Simulation summary

formula & symmetry & system & theory & remark & result \\
\hline
CaHgGe & P4/nmm, No. 129 & - & DFT-r2SCAN & doubtful & cell length c 7.150 angstrom \\
BeZn$_{4}$S$_{5}$ (100) & I-4m2, No. 119 & 5.6 Å film & DFT-HSE06 & - & ionisation energy 6.61 eV \\
AgCd2AlS4 & I-42m & (100) surface, 5.7 Å film & HSE03 & - & calculated band gap 2.27 eV \\
Ga$_{6}$PSb$_{5}$ & P3m1, No. 156 & - & HISS & - & calculated gap between the highest occupied and lowest unoccupied levels 0.028 eV \\